Computed values

According to r²SCAN+D4, a substitutional Bi impurity at the Ca site (Bi<sub>Ca</sub>) (site 1 of 3) in SrCa<sub>5</sub>O<sub>6</sub> (C2/m, monoclinic) (sublattice concentration 1/15) has a calculated widest gap in the density of states around E<sub>F</sub> of 2.493 eV and a calculated occupied-unoccupied gap of 0.942 eV.
According to rVV10, a neutral Nb vacancy (V<sub>Nb</sub>) (site 1 of 2) in Nb<sub>2</sub>WMoSe<sub>8</sub> (P1, triclinic) (vs. pure elements, 24 atoms/cell) has a ΔE<sub>f</sub> of 4.43 eV.
According to HSE06 hybrid DFT, Cd<sub>4</sub>AsSe<sub>2</sub>I (I-42m, tetragonal) has a calculated energy gap of 1.22 eV.
At the r2SCAN meta-GGA level, Ba<sub>2</sub>InSnAs (P2<sub>1</sub>/m, monoclinic) shows a bulk modulus of 26 GPa.
According to r2SCAN meta-GGA, Y<sub>2</sub>PdSe(11-20) (R-3m, rhombohedral) (3.9 Å thick) has an average distance from each atom to its closest neighbor of 2.682 Å, a slab thickness between the outermost nuclei of 2.475 Å and a shortest interatomic contact of 2.634 Å.
According to DFT-LDA, a two-dimensional crystal of SnBr<sub>2</sub> (P-3m1, trigonal) (number of layers: 2) has an EA of 4.67 eV.
According to r²SCAN+D3(BJ)-ATM, the (110) surface of VMo (Fd-3m) (8.6 Å film) (remark: doubtful) has a density of states N(E) averaged over approximately E<sub>F</sub> ± 0.2 eV of 0.998 states/eV per atom.
At the DFT (PBEsol) level, Fe<sub>3</sub>Co<sub>3</sub>Pt (I4mm, tetragonal) shows a magnetization M of 1.93 μB per atom.
At the r²SCAN+D3(BJ) level, a substitutional S impurity at the C site (S<sub>C</sub>) (next to 3 Hf and 3 Zr) in Hf<sub>4</sub>Zr<sub>3</sub>C<sub>2</sub>N<sub>5</sub> (Cm, monoclinic) (sublattice concentration 1/6) shows a density of states N(E) averaged over approximately E<sub>F</sub> ± 0.4 eV of 0.282 states/eV per atom.
At the r2SCAN meta-GGA level, Zr<sub>4</sub>NiCu(100) (I422, tetragonal) (9.8 Å thick) shows a surface energy per unit area of 1.91 J/m2.
According to LC-ωPBE, P substituting for O (next to 2 Ca, 1 La and 1 Nb) in Ca2LaNbO6 (R3) (1 in 18) has a calculated widest gap in the density of states around E<sub>F</sub> of 6.793 eV, a calculated occupied-unoccupied gap of 6.793 eV, a net μ<sub>spin</sub> per cell of 1 μB and a highest spin moment of any atom of 0.574 μB.
At the HSE12s level, GdGa<sub>2</sub>(11-20) (P6/mmm, hexagonal) (6.3 Å thick) shows an E<sub>vac</sub> − E<sub>F</sub> of 4.26 eV.